Calculated properties

r2SCAN predicts that an O atom (bonded to 2 In and 2 Zn; 2.55 Å from the defect) at interstitial H (charge -1; as H on metal; nearest metals Ga at 1.6 Å, In at 1.9 Å, Zn at 2.7 Å, Zn at 3.0 Å and Ga at 3.2 Å) in amorphous indium gallium zinc oxide with an atomic ratio of In:Ga:Zn = 2:1:3 (remark: not checked against measurements; a learned potential made the glass; usually not the lowest form at this charge; without the cell's charged background, about 0.2 eV higher per unit of positive charge; with the core hole its sign may differ) has an initial-state O 1s binding-energy shift (relative to its element's mean in the defect-free film) of -0.28 eV and an initial-state O 1s binding-energy shift (relative to the same atom without the defect) of -0.16 eV. r2SCAN predicts that an O atom (bonded to 3 Ga; 2.43 Å from the defect) at interstitial H (charge -1; as H on metal; nearest metals Ga at 1.6 Å, Ga at 1.6 Å, Ga at 2.5 Å, Ga at 3.1 Å and Ga at 3.3 Å) in amorphous indium gallium zinc oxide with an atomic ratio of In:Ga:Zn = 1:4:1 (remark: not checked against measurements; a learned potential made the glass; usually not the lowest form at this charge; includes a lasting rearrangement of the glass; without the cell's charged background, about 0.2 eV higher per unit of positive charge; with the core hole its sign may differ) has an initial-state O 1s binding-energy shift (relative to its element's mean in the defect-free film) of -0.23 eV and an initial-state O 1s binding-energy shift (relative to the same atom without the defect) of -0.24 eV.